Simulation summary

## Ta₄SiC₂ in Cmcm, (130) slab, Si termination above Ta
DFT-r2SCAN results
work function φ: 4.11 eV

## SrSnSi₃O₉ in P-6c2, point defect Gd_Sr
DFT-HSE06 results
remark: 4f levels left out
transition level (1-/1+) above Ev: 4.52 eV
transition level (1-/1+) below Ec: 1.21 eV

## α-tin(II) oxide in P4/nmm, point defect In_Sn, in the growth that favours it most
r2SCAN+rVV10 with HSE06 band edges results
formation energy (EF = Eg/2): 0.51 eV

## ordered ZnSe₀.₂₅S₀.₇₅ in P-43m, point defect F_Se, in the growth that favours it most
r2SCAN with HSE06 band edges results
formation energy (EF = Eg/2): 1.00 eV

## SrGa₂As₂ in P2/m, point defect C_As, site 2n at 0.24 0.5 0.02
r2SCAN with HSE06 band edges results
acceptor ionization energy (1-/0): 0.01 eV
acceptor level (1-/0) below Ec: 0.81 eV

## LaMgGeBr in R-3m
r2SCAN+rVV10 results
hull distance: 0.0 meV per atom
cohesive energy Ec: 4.15 eV/atom
crystal density: 4.56 g/cm3

## benitoite-type KMgP₃O₉, point defect Mgᵢ, in the growth that favours it most
r2SCAN with HSE06 band edges results
remark: further charges may be stable
formation energy (EF = Eg/2): 2.89 eV

## BaBi₂O₅ in Cmcm, (021) slab, O termination above O and Bi
DFT-r2SCAN results
outward relaxation of surface O atoms relative to the slab center: -0.12 angstrom

## TiRhPtIn in I-4m2, (112) slab, TiRhPtIn termination above TiRhPtIn
DFT-r2SCAN results
mean tensile surface stress (τ11 + τ22)/2: 2.9 N/m

## Zr₃Pd₂PtIn₃ in P-62m, (10-10) slab, a half layer of ZrPtIn termination above In
DFT-r2SCAN results
E_surf: 1.72 J/m^2

## KNaEuNbO5 in P4/nmm, (001) surface, ending in half a plane of K over O
DFT-r2SCAN results
mean tensile surface stress (τ11 + τ22)/2: 0.0 N/m

## AlNb₄Te₄Se₄ in F-43m, (111) slab, Al termination above Se
r2SCAN+rVV10 results
work function φ: 5.32 eV

## Mg₃TeSe₂ in Cc, point defect Seᵢ, in the growth that favours it most
r2SCAN+rVV10 with HSE06 band edges results
E_form at the VBM (q = +2): 1.07 eV
E_form at the VBM (q = +1): 1.63 eV
E_form at the VBM (q = 0): 2.32 eV
E_form at the VBM (q = -1): 5.04 eV
E_form at the VBM (q = -2): 7.52 eV

## diamond cubic Si in Fd-3m, C on Si's site next to C on Si's site
DFT-HSE06 results
acceptor ionization energy (1-/0): 0.54 eV
acceptor level (1-/0) below Ec: 0.60 eV
double acceptor level (2-/1-) above Ev: 0.94 eV
double acceptor level (2-/1-) below Ec: 0.20 eV

## YScZnAl in F-43m, point defect V_Al⁰, Al-rich
DFT-r2SCAN results
defect formation energy (no ionic relaxation): 2.01 eV
change in total magnetic moment: 0.0 μB

## 3C-carborundum in F-43m, nearest-neighbor V_Si–Al_Si pair
DFT-HSE06 results
remark: Al_Si–v_Si can rearrange into a lower defect; v_Si can rearrange into a lower defect
complex binding energy for Al_Si¹⁻ + V_Si¹⁻ ⇌ (Al_Si-V_Si)²⁻ (positive if bound): -0.52 eV

## MgNi₂O₄ in I4₁/a
r2SCAN+U results
magnetic moment: 0.29 Bohr magnetons per atom

## magnesium tetraphosphide (MgP₄) in P2₁/c, (001) slab, a half layer of P termination above 2 P, from the bulk band edges
DFT-r2SCAN results
electron affinity: 4.74 eV

## spinel Y₂MgSe₄, point defect Fe_Mg
r2SCAN+rVV10 with HSE06 band edges results
donor level (0/1+) above Ev: 0.93 eV
donor ionization energy (0/1+): 1.24 eV

## ThCr2Si2-type LaCo₂Si₂, (001) slab, a half layer of La termination above Si
DFT-r2SCAN results
mean tensile surface stress (τ11 + τ22)/2: 1.2 N/m

## inverse spinel Zn2SnO4 in Imma, Sn vacancy
r2SCAN with HSE06 band edges results
remark: further charges may be stable
donor level (0/1+) above Ev: 0.70 eV
donor ionization energy (0/1+): 2.11 eV
acceptor ionization energy (1-/0): 1.17 eV
acceptor level (1-/0) below Ec: 1.65 eV
double acceptor level (2-/1-) above Ev: 1.27 eV
double acceptor level (2-/1-) below Ec: 1.54 eV

## Zn₂SnSe₄ in I-4, point defect Zn_Sn
r2SCAN+rVV10 with HSE06 band edges results
remark: further charges may be stable
emission FWHM at room temperature for electron capture in charge state -1: 0.32 eV

## sodium antimony hexafluoride (NaSbF₆) in Fm-3m, (100) slab, F termination above NaSbF₄
DFT-r2SCAN results
E_surf: 0.12 J/m^2

## Sc2Hf3N4 in P-3m1, (0001) surface, ending in Hf over N
DFT-r2SCAN results
mean tensile surface stress (τ11 + τ22)/2: 2.5 N/m

## DyMoO4Cl in C2/m, Mn on Mo's site
r2SCAN with HSE06 band edges results
remark: further charges may be stable; 4f levels left out
donor level (0/1+) above Ev: 0.76 eV
donor ionization energy (0/1+): 3.04 eV
acceptor ionization energy (1-/0): 1.61 eV
acceptor level (1-/0) below Ec: 2.19 eV
double acceptor level (2-/1-) above Ev: 3.41 eV
double acceptor level (2-/1-) below Ec: 0.39 eV

## TaW in Imma, (001) slab, Ta termination above W
DFT-r2SCAN results
outward relaxation of surface Ta atoms relative to the slab center: -0.04 angstrom

## EuPd₂Sb₂ in P4/nmm, (101) slab, a half layer of Eu termination above PdSb
DFT-r2SCAN results
outward relaxation of surface Eu atoms relative to the slab center: -0.47 angstrom

## Pr₃WO₆(BO₃) in P6₃, point defect V_Pr⁰, Pr-rich
DFT-r2SCAN results
formation energy: 13.12 eV

## HgB₂C₈N₈ in P-3m1
DFT-HSE06 results
calculated Eg (1L): 6.44 eV

## ordered CdTe₀.₂₅Se₀.₂₅S₀.₅ in I-42m, point defect Li_Cd
DFT-HSE06 results
acceptor ionization energy (1-/0): 0.09 eV
acceptor level (1-/0) below Ec: 1.50 eV

## Ag2ZnGeSe4 in I-4, Al on Ge's site
r2SCAN with HSE06 band edges results
acceptor ionization energy (1-/0): 0.04 eV
acceptor level (1-/0) below Ec: 1.21 eV

## Ga7AlO12 in P-1, Al vacancy
r2SCAN with HSE06 band edges results
triple acceptor level (3-/2-) above Ev: 2.61 eV
triple acceptor level (3-/2-) below Ec: 1.76 eV